Computed values

tolovkite (IrSbS) (space group P2_13), (201) face by r2SCAN+D4 -> surface energy per unit area 1.76 J m-2
Ag3AuGa4Te8 (space group P-4) by r2SCAN+rVV10 -> shear modulus 18 GPa, Young's modulus (Y) 49 GPa
NaAuGa2S4 (space group Cm) by r2SCANh -> mean atomic volume 23.1 Å^3/atom
MnPtO4 (space group P2/m) by r2SCAN+U -> mean atomic volume 10.1 Å^3/atom